At the r2SCAN, quasi-harmonic to first order level, ZrZnGa2 [P4/mmm] shows a r2SCAN-calculated average linear thermal expansivity at T = 300 K of 12.8 ppm/K, a mean linear CTE (300–1000 K, r2SCAN) of 13.3 ppm/K, a mode-averaged Grüneisen parameter at 300 K calculated with the r²SCAN functional of 1.75 and an isochoric temperature derivative of pressure at 300 K from r2SCAN of 4.19 MPa/K.
According to HSE06, HgY2O4 [C2/m] has a net spin moment of 0.0 Bohr magnetons per atom.
At the r2SCAN level, NbSn11Ba4O16 [Pm] shows a largest atom-resolved magnetic moment of 0.25 μ_B, a μ0M of 0.00 T and an energetic preference for ferromagnetism over the lowest-lying alternative ordering of -5 meV per magnetic atom.
According to r2SCAN+rVV10, FeHg12Mg3S16 [I-43m] (remark: the magnetic order is undecided) has a largest atom-resolved magnetic moment of 3.29 μ_B, a μ0M of 0.00 T and an energetic preference for ferromagnetism over the lowest-lying alternative ordering of -2 meV per magnetic atom.